First-principles data

r2SCAN predicts that Y₄AsTe₃ (space group Cmmm) has an E_f of -1.64 eV per atom. r2SCAN+rVV10 gives Ge3TcS8F48 (space group C2/m) an E_f of -2.07 eV per atom. r2SCAN predicts that KScHBP₂O₉ (space group P1̄) has an E_f of -2.65 eV per atom. r2SCAN gives GdNi₂Ge₂ (space group I4/mmm) an E_f of -0.69 eV per atom. r2SCAN gives ZrPt₂Si₂ (space group I4/mmm) an E_f of -0.88 eV per atom. rev-vdW-DF2 predicts that SnTe₂ (space group P3̄m1) has an E_f of -0.13 eV per atom. r2SCAN predicts that Ca₃PdBi₂ (space group Pnma) has an E_f of -0.98 eV per atom. r2SCAN+rVV10 gives CrTeCl (space group Pmmn) an E_f of -0.92 eV per atom. r2SCAN+rVV10 predicts that C4H6O5N6 (space group P21) has an E_f of -0.19 eV per atom. r2SCAN gives Mg56TiSi7N48 (space group F222) an E_f of -0.97 eV per atom. r2SCAN gives Sc₃VN₄ (space group Cmmm) an E_f of -1.93 eV per atom. r2SCAN predicts that FePd₂Se₂ (space group Ibam) has an E_f of -0.26 eV per atom. r2SCAN gives WAlB (space group Cmcm) an E_f of -0.33 eV per atom. r2SCAN gives pyrochlore Er₂Ti₂O₇ an E_f of -3.68 eV per atom. r2SCAN predicts that TmRu₂Si₂ (space group I4/mmm) has an E_f of -0.97 eV per atom. r2SCAN predicts that Ca₂Au₁₅Sn₂ (space group R3̄m) has an E_f of -0.28 eV per atom.